crystal  symmetry  theory  magnetic anisotropy constant K [MJ/m³]  magnetocrystalline energy [meV per magnetic atom]
CoPt5  Amm2  r2SCAN + SOC  0.91  0.51